Calculated properties

| compound | space group | system | functional | remark | result |
|---|---|---|---|---|---|
| tetragonal Cr3MnSn2 | P4mm, no. 99 | - | DFT (PBEsol) | - | volume 13.8 Å³/atom |
| hexagonal W4AlC2As | P-6m2, no. 187 | - | HSE06 hybrid DFT | doubtful: it includes the strain energy of another functional's geometry | formation energy 0.15 eV/atom |
| hexagonal Ba2NiAuAs2 | P-6m2, no. 187 | - | r2SCAN+rVV10 | - | calculated band gap 0.00 eV |
| Na2MgZrSe4 | P2/m | +0.5% biaxial strain in the (010) plane | DFT (PBEsol) | - | calculated band gap 0.61 eV |
| PtAg2 | Cmcm | - | r2SCAN meta-GGA | - | resistivity at 300 K 3.4 μΩ cm |
| monoclinic BaSrMg4As4 | C2/m, no. 12 | - | vdW-DF3-opt1 | doubtful | electron effective mass 0.38 m_e |
| triclinic Ag2InGaTeSe3 | P1, no. 1 | - | DFT (PBEsol) | - | bulk modulus 54 GPa |
| trigonal AlSBr | P3m1, no. 156 | - | r2SCAN+rVV10 | - | formation energy -1.36 eV/atom |
| rhombohedral Ca3Al2Te6 | R3, no. 146 | -3% (0001) biaxial strain, out-of-plane dimension fixed | DFT (PBEsol) | - | lowest optical phonon at the zone centre (negative if imaginary) 30.84 cm⁻¹ |
| orthorhombic SiGeN2 | Pmn21, no. 31 | - | vdW-DF2 | - | bulk modulus 111 GPa |
| orthorhombic AlCoRhNi | Pmmm, no. 47 | - | MS-PBEl | - | calculated band gap 0.00 eV |
| InGa3P4 | P3m1 | - | r2SCAN+D3(BJ) | doubtful | static dielectric constant 11.4 |